First-principles data

Compound & Space group & Method & Bulk elastic modulus [GPa] \\
\hline
SiTe$_{2}$ & Fdd2 & r2SCAN+rVV10 & 19 \\